Computed values

tetragonal MnCoHfSi2 (I-4m2) / MACE-MPA-0 (machine-learned potential) (remark: doubtful: it relaxed to a cell whose proportions differ from the given one's by over 8%) / ΔH_f -0.64 eV atom⁻¹
monoclinic Ge2Bi2Se5 (Cm) / GGA-PBEsol / ΔH_f -0.27 eV atom⁻¹
monoclinic C10H8BrAs3O2 (P2_1/m) / LDA (remark: doubtful: it includes the strain energy of another functional's geometry) / ΔH_f 0.08 eV atom⁻¹
tetragonal Y2Mn3RuSi4 (P-4m2) / GGA-PBEsol / ΔH_f -0.73 eV atom⁻¹
tetragonal CrHf2NbN4 (I-4m2) / PET-OMat-S (machine-learned potential) / ΔH_f -1.24 eV atom⁻¹
tetragonal ZrPt6Ag (P4/mmm) / PET-OMat-S (machine-learned potential) / ΔH_f -0.55 eV atom⁻¹
tetragonal NbRu4Ge3 (I4/mmm) / RPA@PBEsol (remark: doubtful: it includes the strain energy of another functional's geometry) / ΔH_f -0.27 eV atom⁻¹
orthorhombic silver copper sulfide (AgCuS) (Pnma) / mBEEF (remark: doubtful: it includes the strain energy of another functional's geometry) / ΔH_f -0.12 eV atom⁻¹
tetragonal La5Ag4Al (P4/mmm) / HSE (remark: doubtful: it includes the strain energy of another functional's geometry) / ΔH_f -0.32 eV atom⁻¹
rhombohedral Lu3O (R-3c) / r²SCAN / ΔH_f -1.51 eV atom⁻¹
orthorhombic WMoSe4 (Cmm2) / LDA (remark: doubtful: it includes the strain energy of another functional's geometry) / ΔH_f -0.65 eV atom⁻¹
tetragonal Sc4MgZnGa2 (P4/mmm) / r²SCAN-L (remark: doubtful: it includes the strain energy of another functional's geometry) / ΔH_f -0.44 eV atom⁻¹
monoclinic yttrium arsenate (YAsO4) (P2_1/c) / SevenNet-l3i5 (machine-learned potential) / ΔH_f -2.15 eV atom⁻¹
monoclinic Cs2Te5 (C2/m) / HSE / ΔH_f -0.63 eV atom⁻¹
monoclinic Ni3Ag6In2 (C2/m) / AM05 (remark: doubtful: it includes the strain energy of another functional's geometry) / ΔH_f 0.11 eV atom⁻¹
rhombohedral IGZO (InGaZnO4) (R3m) / r²SCAN-L (remark: doubtful: it includes the strain energy of another functional's geometry) / ΔH_f -1.82 eV atom⁻¹
rhombohedral PbSnZn2Se4 (R3m) / GGA-PBEsol / ΔH_f -0.42 eV atom⁻¹
tetragonal HfNi2Al5 (I4/mmm) / RPA@r²SCAN / ΔH_f -0.52 eV atom⁻¹
K6H2ClF3 (Cm) / r²SCAN+D3(BJ) / ΔH_f -1.95 eV atom⁻¹
orthorhombic ScLiAlSn (Pmmm) / GGA-PBEsol / ΔH_f -0.49 eV atom⁻¹
Sn3Ge4Si3 (Imm2) / r²SCAN / ΔH_f 0.10 eV atom⁻¹
tetragonal Nb4Al3 (I4/mmm) / PET-OMAD-S (machine-learned potential) / ΔH_f -0.14 eV atom⁻¹
MnFeCoNi (R3m) / r²SCAN (remark: doubtful: it includes the strain energy of another functional's geometry) / ΔH_f 0.17 eV atom⁻¹
ScZr2NbC4 (Imma) / r²SCAN / ΔH_f -0.90 eV atom⁻¹